Simulation summary

DFT-r2SCAN run on WN (Pm-3m, #221), (110) facet, film 12.5 angstroms in thickness finished: surface energy = 3.58 J/m²
DFT-r2SCAN run on marcasite-type RuN2, (100) facet, film 8.1 angstroms in thickness (remark: doubtful: it includes the strain energy of another functional's geometry) finished: surface energy = 2.54 J/m²
MS0 run on Pt6Ga8Si (R-3, #148), (10-11) facet, film 11.7 angstroms in thickness (remark: doubtful: it includes the strain energy of another functional's geometry) finished: surface energy = 1.41 J/m²
PET-OMat-S (machine-learned potential) run on Mg4NiAu2 (R-3m, #166), (10-10) facet, film 3.9 angstroms in thickness finished: surface energy = 0.96 J/m²
DFT-r2SCAN run on Fe (R-3m), (0001) surface, 13.5 Å film finished: surface energy = 2.96 J/m² [experiment: Fe (Im-3m): mean surface energy = 2 J/m² (rounded value)]
DFT-PBEsol run on RbZnP (P-6m2, #187), (11-20) facet, film 6.1 angstroms in thickness finished: surface energy = 0.51 J/m²
HISS run on TaRuRhGa (I-4m2), (100) surface, 6.2 Å film (remark: doubtful: it includes the strain energy of another functional's geometry) finished: surface energy = 2.92 J/m²
DFT-PBEsol run on MgNi6Ge6 (P6/mmm, #191), (10-11) facet, film 3.8 angstroms in thickness finished: surface energy = 1.31 J/m²
MEAM (force field) run on Ir (P63/mmc, #194), (0001) facet, film 11.1 angstroms in thickness finished: surface energy = 2.82 J/m²
DFT-HSE06 run on CoCuO3 (R-3, #148), (11-20) facet, film 7.2 angstroms in thickness (remark: doubtful: it includes the strain energy of another functional's geometry) finished: surface energy = -0.16 J/m²
DFT-r2SCAN run on Mg3HfNi4 (P4/mmm, #123), (110) facet, film 4.3 angstroms in thickness finished: surface energy = 1.34 J/m²
HISS run on Ti3Sb (I4/mcm, #140), (101) facet, film 11.6 angstroms in thickness (remark: doubtful: it includes the strain energy of another functional's geometry) finished: surface energy = 1.57 J/m²
r2SCAN+SOC run on AlB2-type TaB2 (P6/mmm, #191), (10-11) facet, film 16.6 angstroms in thickness finished: surface energy = 1.49 J/m²
DFT-r2SCAN run on Pt4Ni3Ga (I4/mmm, #139), (100) facet, film 7.7 angstroms in thickness (remark: doubtful) finished: surface energy = 2.06 J/m²
DFT (LDA) run on Ni2CuSn4 (R-3m, #166), (10-11) facet, film 10.7 angstroms in thickness finished: surface energy = 1.16 J/m²
SevenNet-0 (machine-learned potential) run on AlB2-type TiB2 (P6/mmm), (10-11) surface, 12.1 Å film finished: surface energy = 2.55 J/m²